{"formula": "Nb2Co3Sn", "sg": "P6_3/mmc, No. 194", "case": "(10-10) slab, film thickness 4.3 Å", "xc": "r2SCAN", "E_vac − E_F [eV]": 4.1}
{"formula": "CrPt7", "sg": "Fm-3m, No. 225", "xc": "r2SCAN", "density of states within about 0.4 eV of the Fermi energy [states/eV per atom]": 1.240, "spin polarization ratio near the Fermi energy [%]": 23.41, "modulus of rigidity (Hill average) [GPa]": 70.25, "VRH-averaged elastic modulus E [GPa]": 192.9, "C11 [GPa]": 325.1, "C12 [GPa]": 216.7}
{"formula": "Ti2Mo2S7Te", "sg": "P3m1", "case": "neutral Te-on-S antisite (site 6 of 7), 36-atom cell", "xc": "r2SCAN+D3(BJ)", "density of states within about 0.4 eV of the Fermi energy [states/eV per atom]": 0.306, "spin polarization ratio near the Fermi energy [%]": 24.67, "largest local spin magnetic moment μ_spin [μ_B]": 0.555}
{"formula": "Fe2CoPt2Ni3", "sg": "P4mm, No. 99", "case": "neutral Ni-on-Pt antisite, vs. pure elements, 32 atoms/cell", "xc": "PBEsol", "defect formation energy [eV]": 0.1}
{"formula": "Ca2NH", "sg": "Fd-3m", "case": "(110) surface, 8.8 Å film", "xc": "HSE12s", "calculated direct band gap [eV]": 1.471}
{"formula": "NiCu2Al", "sg": "P4/mmm, No. 123", "xc": "r2SCAN", "cell parameter a [Å]": 3.533, "c-axis length [Å]": 3.722}
{"formula": "MnRhPt6", "sg": "I4/mmm, No. 139", "xc": "r2SCAN", "density of states within about 0.4 eV of the Fermi energy [states/eV per atom]": 1.054, "largest local spin magnetic moment μ_spin [μ_B]": 4.248}
{"formula": "YBiO4", "sg": "C2/c", "xc": "PBEsol", "remark": "without LO-TO splitting", "highest phonon wavenumber at q = 0 (without LO–TO splitting) [cm⁻¹]": 615}
{"formula": "In2AlPSbAs", "sg": "Pm, No. 6", "xc": "r2SCAN", "crystallographic density D_x [g/cm³]": 4.847, "mean nearest-neighbor separation [Å]": 2.537, "cell parameter a [Å]": 7.405, "unit cell dimension b [Å]": 4.278, "c-axis length [Å]": 10.48, "interaxial angle β in the conventional cell [degrees]": 90.07}
{"formula": "Mn2FeAs", "sg": "F-43m, No. 216", "xc": "PBEsol", "density of states within about 0.4 eV of the Fermi energy [states/eV per atom]": 0.755, "spin polarization ratio near the Fermi energy [%]": 75.50, "largest local spin magnetic moment μ_spin [μ_B]": 2.616}
{"formula": "Mg2Si3O8", "sg": "C2/m, No. 12", "case": "(110) slab, film thickness 4.7 Å", "xc": "HSE06", "mean nearest-neighbor separation [Å]": 1.682, "film thickness t from the outermost nuclear positions [Å]": 4.872, "minimum distance between any two atoms [Å]": 1.566}
{"formula": "ZrRhAu", "sg": "I4mm, No. 107", "xc": "PET-OMAD-S (machine-learned potential)", "modulus of rigidity (Hill average) [GPa]": 35.24, "VRH-averaged elastic modulus E [GPa]": 98.61, "C11 [GPa]": 188.7, "C12 [GPa]": 181.6, "C13 [GPa]": 125.9, "C33 [GPa]": 224.1}
{"formula": "Y5CuIn4", "sg": "P4/mmm", "case": "(110) surface, 4.9 Å film", "xc": "WC", "E_vac − E_F [eV]": 2.6}
{"formula": "TiRh2Sn", "sg": "I4/mmm, No. 139", "xc": "PET-MAD-S 1.6 (machine-learned potential)", "remark": "without LO-TO splitting", "highest phonon wavenumber at q = 0 (without LO–TO splitting) [cm⁻¹]": 235}
{"formula": "Mg3AuN", "sg": "Pm-3m, No. 221", "case": "neutral native Mg interstitial, vs. pure elements, 40 atoms/cell", "xc": "vdW-DF2", "remark": "doubtful", "defect formation energy [eV]": 2.7}
{"formula": "YRhBC", "sg": "P4/nmm, No. 129", "case": "N on the C site, 1/8 substitution", "xc": "r2SCAN", "cell parameter a [Å]": 3.695, "c-axis length [Å]": 7.710, "avg. dopant–NN distance [Å]": 1.433, "ΔV/V (per-atom volumes) [%]": -0.547}
{"formula": "MgGa3", "sg": "I4/mmm, No. 139", "case": "neutral Mg-site vacancy, 36-atom host supercell", "xc": "r2SCAN+SOC", "density of states within about 0.4 eV of the Fermi energy [states/eV per atom]": 0.362}
{"formula": "B1 CdO", "experimental value": "refractive index 2.49 (monteponite (halite type), at 589 nm)", "xc": "rev-vdW-DF2", "optical reflectivity at a wavelength of 589 nm [%]": 22.26, "refractive index n (λ = 589 nm)": 2.645, "absorption index k at 589 nm": 0.568, "refractive index n (λ = 193 nm)": 1.705, "absorption index k at 193 nm": 1.508}
{"formula": "Ba8AuN2", "sg": "P-1, No. 2", "xc": "HSE06", "density of states within about 0.4 eV of the Fermi energy [states/eV per atom]": 0.705}
{"formula": "Rb3KH4", "sg": "Pm-3m", "case": "O substituting for H (next to 2 K and 4 Rb), 1 in 16", "xc": "HSE06", "calculated largest E_g near the Fermi energy [eV]": 2.871, "calculated E_LUMO − E_HOMO [eV]": 0.864, "total spin magnetic moment of the cell [μ_B]": 1, "largest local spin magnetic moment μ_spin [μ_B]": 0.732}
{"formula": "GeSeTe", "sg": "P3m1", "xc": "rMS-RPBEl", "calculated electronic band gap [eV]": 0.0}
{"formula": "Ra4Mg4Sb3PH4", "sg": "P3m1, No. 156", "xc": "PET-MAD-S 1.6 (machine-learned potential)", "average volume per atom [Å³/atom]": 27}
{"formula": "FeGa4", "sg": "Im-3m, No. 229", "case": "neutral Fe-site vacancy, 25-atom host supercell", "xc": "PBEsol", "density of states within about 0.4 eV of the Fermi energy [states/eV per atom]": 0.538, "spin polarization ratio near the Fermi energy [%]": -1.64, "total spin magnetic moment of the cell [μ_B]": 1.374, "largest local spin magnetic moment μ_spin [μ_B]": 0.597}
{"formula": "ordered Cd0.4Zn0.6S0.6Se0.4", "sg": "Cm, No. 8", "case": "neutral S-site vacancy (next to 1 Cd and 3 Zn), vs. pure elements, 30 atoms/cell", "xc": "r2SCAN+rVV10", "remark": "doubtful: it includes the strain energy of another functional's geometry", "defect formation energy [eV]": 3.7}
{"formula": "Hf3CoGe2", "sg": "Pnma, No. 62", "case": "(100) slab, film thickness 10.5 Å", "xc": "HSE06", "calculated electronic band gap [eV]": 0.0}
{"formula": "Mn2GeI6", "case": "sheet", "xc": "PBEsol", "conduction band minimum below the vacuum level [eV]": 4.0}
{"formula": "Zr4Sn2CN", "sg": "P-3m1, No. 164", "case": "(11-20) slab, film thickness 8.3 Å", "xc": "LDA", "remark": "doubtful: it includes the strain energy of another functional's geometry", "surface energy σ [J/m²]": 2.0}
{"formula": "CoCu", "sg": "R3m, No. 160", "case": "Au on the Cu site (site 4 of 4), 25% Au-doped", "xc": "LDA", "density of states within about 0.4 eV of the Fermi energy [states/eV per atom]": 0.970, "spin polarization ratio near the Fermi energy [%]": -59.38, "total spin magnetic moment of the cell [μ_B]": 6.036, "largest local spin magnetic moment μ_spin [μ_B]": 1.586}
{"formula": "beta-CuI", "sg": "P-3m1, No. 164", "case": "S on the I site, 1/18 substitution", "experimental value": "undoped CuI (sphalerite, F-43m): band gap 2.95 eV (298 K, direct)", "xc": "HSE06+D3(BJ)", "remark": "doubtful: the k-mesh, or the interpolation on it, may be too coarse", "calculated largest E_g near the Fermi energy [eV]": 2.321}
{"formula": "PtS2", "sg": "Fd-3m", "case": "(001) surface, 10.0 Å film", "xc": "r2SCAN", "E_vac − E_VBM [eV]": 5.8}
{"formula": "Sr2BiI", "sg": "R-3m, No. 166", "xc": "PBEsol", "remark": "doubtful", "average electron effective mass [m_e]": 0.35}
{"formula": "orthorhombic CaGe2O5", "case": "Cr on the Ge site (6-fold site), 1/8 substitution", "xc": "HSE06", "substitution energy [eV]": -0.6}